{"compound": "HfBaTe3", "space_group": "#62", "method": "r2SCAN+rVV10", "bulk modulus [GPa]": 39}
{"compound": "ScGd3O6", "space_group": "#36", "method": "r2SCAN", "bulk modulus [GPa]": 141}